DFT results

Calculations on Cs2PbUS4 [P2/m] with r2SCAN+rVV10 yield an electrons per atom (filled shells, Cs 5p) of 6.0, a band centre from the valence band top (filled shells, Cs 5p) of -9.35 eV, an electrons per atom (filled shells, Pb 6s) of 1.9, a band centre from the valence band top (filled shells, Pb 6s) of -7.19 eV, an electrons per atom (filled shells, Pb 6p) of 1.5 and an electrons per atom (filled shells, U 6d) of 2.3.
With r2SCAN meta-GGA, we obtain for V3Pd2 [I4/mmm] an electrons per atom (filled shells, V 3d) of 3.9, a band centre from the Fermi level (filled shells, V 3d) of -1.91 eV, an electrons per atom (filled shells, Pd 4d) of 9.3 and a band centre from the Fermi level (filled shells, Pd 4d) of -3.39 eV.
Calculations on La2V3Ge4 [P2_1/c] with r2SCAN meta-GGA yield an electrons per atom (filled shells, Ge 4s) of 1.4, a band centre from the Fermi level (filled shells, Ge 4s) of -8.55 eV, an electrons per atom (filled shells, Ge 4p) of 3.0 and a band centre from the Fermi level (filled shells, Ge 4p) of -2.58 eV.
With r2SCAN meta-GGA, we obtain for La2GeSi2 [Cmcm] an electrons per atom (filled shells, La 5d) of 2.2, a band centre from the Fermi level (filled shells, La 5d) of -2.31 eV, an electrons per atom (filled shells, La 4f) of 0.2, a band centre from the Fermi level (filled shells, La 4f) of -1.68 eV, an electrons per atom (filled shells, Ge 4s) of 1.3 and a band centre from the Fermi level (filled shells, Ge 4s) of -8.65 eV.
With r2SCAN+rVV10, we obtain for Sr8As5Te [I-4] an electrons per atom (filled shells, As 4s) of 1.8, a band centre from the Fermi level (filled shells, As 4s) of -8.98 eV, an electrons per atom (filled shells, As 4p) of 4.9, a band centre from the Fermi level (filled shells, As 4p) of -0.84 eV, an electrons per atom (filled shells, Te 5s) of 1.8 and a band centre from the Fermi level (filled shells, Te 5s) of -10.69 eV.
With r2SCAN meta-GGA, we obtain for NiPd3Ge4 [Pm] an electrons per atom (filled shells, Ge 4p) of 2.7 and a band centre from the Fermi level (filled shells, Ge 4p) of -3.98 eV.
With r2SCAN meta-GGA, we obtain for K3TlP2O7 [C222_1] an electrons per atom (filled shells, P 3p) of 1.1, a band centre from the valence band top (filled shells, P 3p) of -5.06 eV, an electrons per atom (filled shells, O 2p) of 5.1 and a band centre from the valence band top (filled shells, O 2p) of -2.73 eV.
With r2SCAN meta-GGA, we obtain for Ag2Cr2O7 (disilver dichromate) [P-1] an electrons per atom (filled shells, Ag 4d) of 9.7, a band centre from the valence band top (filled shells, Ag 4d) of -1.59 eV, an electrons per atom (filled shells, Cr 3d) of 3.9, a band centre from the valence band top (filled shells, Cr 3d) of -4.62 eV, an electrons per atom (filled shells, O 2p) of 4.7 and a band centre from the valence band top (filled shells, O 2p) of -3.53 eV.
With r2SCAN meta-GGA, we obtain for CaTl3 [Pm-3m] an electrons per atom (filled shells, Tl 6s) of 1.5, a band centre from the Fermi level (filled shells, Tl 6s) of -6.18 eV, an electrons per atom (filled shells, Tl 6p) of 2.0 and a band centre from the Fermi level (filled shells, Tl 6p) of -2.53 eV.
Calculations on Ba2(HF2)(PF6)F2 [P-1] with r2SCAN meta-GGA yield an electrons per atom (filled shells, Ba 5p) of 5.9, a band centre from the valence band top (filled shells, Ba 5p) of -8.77 eV, an electrons per atom (filled shells, P 3p) of 0.8, a band centre from the valence band top (filled shells, P 3p) of -7.17 eV, an electrons per atom (filled shells, H 1s) of 0.3 and a band centre from the valence band top (filled shells, H 1s) of -5.44 eV.
Calculations on Ba3Ag2In3 [C2/m] with r2SCAN meta-GGA yield an electrons per atom (filled shells, In 5p) of 2.7 and a band centre from the Fermi level (filled shells, In 5p) of -1.34 eV.
With r2SCAN+rVV10, we obtain for C16H11MnMoO9S2 [P-1] an electrons per atom (filled shells, Mn 3d) of 6.0, a band centre from the valence band top (filled shells, Mn 3d) of -1.44 eV, an electrons per atom (filled shells, Mo 4d) of 4.9, a band centre from the valence band top (filled shells, Mo 4d) of -2.56 eV, an electrons per atom (filled shells, H 1s) of 0.7 and a band centre from the valence band top (filled shells, H 1s) of -6.17 eV.
With r2SCAN meta-GGA, we obtain for Ba3MoO6 [C2/m] an electrons per atom (filled shells, Ba 5p) of 5.9, a band centre from the valence band top (filled shells, Ba 5p) of -10.90 eV, an electrons per atom (filled shells, Mo 4d) of 3.4, a band centre from the valence band top (filled shells, Mo 4d) of -3.87 eV, an electrons per atom (filled shells, O 2p) of 5.1 and a band centre from the valence band top (filled shells, O 2p) of -1.81 eV.
With r2SCAN+rVV10, we obtain for C21H15BrO [Cc] an electrons per atom (filled shells, C 2p) of 2.8, a band centre from the valence band top (filled shells, C 2p) of -4.65 eV, an electrons per atom (filled shells, H 1s) of 0.7, a band centre from the valence band top (filled shells, H 1s) of -5.71 eV, an electrons per atom (filled shells, O 2p) of 4.6 and a band centre from the valence band top (filled shells, O 2p) of -2.93 eV.
With r2SCAN+rVV10, we obtain for C9H12CuN2O7 [P-1] an electrons per atom (filled shells, C 2p) of 2.4, a band centre from the valence band top (filled shells, C 2p) of -5.57 eV, an electrons per atom (filled shells, O 2p) of 4.8 and a band centre from the valence band top (filled shells, O 2p) of -3.84 eV.
Calculations on C10H10Cl2N6O [P-1] with r2SCAN+rVV10 yield an electrons per atom (filled shells, N 2p) of 3.4, a band centre from the valence band top (filled shells, N 2p) of -5.24 eV, an electrons per atom (filled shells, Cl 3p) of 5.1 and a band centre from the valence band top (filled shells, Cl 3p) of -3.34 eV.
With r2SCAN meta-GGA, we obtain for TlScCr2O8 [P-3m1] an electrons per atom (filled shells, Tl 6s) of 1.9, a band centre from the valence band top (filled shells, Tl 6s) of -1.71 eV, an electrons per atom (filled shells, Tl 6p) of 0.4, a band centre from the valence band top (filled shells, Tl 6p) of -2.76 eV, an electrons per atom (filled shells, Sc 3d) of 1.1 and a band centre from the valence band top (filled shells, Sc 3d) of -2.96 eV.
With r2SCAN+rVV10, we obtain for KTlCeBr6 [P42nm] an electrons per atom (filled shells, Ce 4f) of 1.0, a band centre from the valence band top (filled shells, Ce 4f) of -1.01 eV, an electrons per atom (filled shells, Br 4p) of 5.3 and a band centre from the valence band top (filled shells, Br 4p) of -1.41 eV.
Calculations on WIrZn [P4/nmm] with r2SCAN meta-GGA yield an electrons per atom (filled shells, W 5d) of 4.9, a band centre from the Fermi level (filled shells, W 5d) of -2.83 eV, an electrons per atom (filled shells, Ir 5d) of 8.1, a band centre from the Fermi level (filled shells, Ir 5d) of -3.26 eV, an electrons per atom (filled shells, Zn 3d) of 10 and a band centre from the Fermi level (filled shells, Zn 3d) of -7.62 eV.
With r2SCAN+rVV10, we obtain for Tl3TeBr7 [Cm] an electrons per atom (filled shells, Br 4p) of 5.3 and a band centre from the valence band top (filled shells, Br 4p) of -1.72 eV.
Calculations on WNi5Pt6 [Immm] with r2SCAN meta-GGA yield an electrons per atom (filled shells, W 5d) of 4.8, a band centre from the Fermi level (filled shells, W 5d) of -4.01 eV, an electrons per atom (filled shells, Ni 3d) of 8.8, a band centre from the Fermi level (filled shells, Ni 3d) of -1.92 eV, an electrons per atom (filled shells, Pt 5d) of 8.9 and a band centre from the Fermi level (filled shells, Pt 5d) of -4.02 eV.
Calculations on InVI4 [C2/m] with r2SCAN+U+rVV10 yield an electrons per atom (filled shells, In 5s) of 1.5, a band centre from the Fermi level (filled shells, In 5s) of -4.45 eV, an electrons per atom (filled shells, In 5p) of 1.4, an electrons per atom (filled shells, V 3d) of 3.7, a band centre from the Fermi level (filled shells, V 3d) of -1.97 eV and an electrons per atom (filled shells, I 5p) of 5.3.
Calculations on Cs4AuI7 [C2/m] with r2SCAN+rVV10 yield an electrons per atom (filled shells, Cs 5p) of 6.0, a band centre from the Fermi level (filled shells, Cs 5p) of -8.23 eV, an electrons per atom (filled shells, Au 5d) of 9.5, a band centre from the Fermi level (filled shells, Au 5d) of -3.53 eV, an electrons per atom (filled shells, I 5p) of 5.5 and a band centre from the Fermi level (filled shells, I 5p) of -2.06 eV.
With r2SCAN meta-GGA, we obtain for CuAu4Ge [C2/m] an electrons per atom (filled shells, Ge 4p) of 2.9 and a band centre from the Fermi level (filled shells, Ge 4p) of -4.14 eV.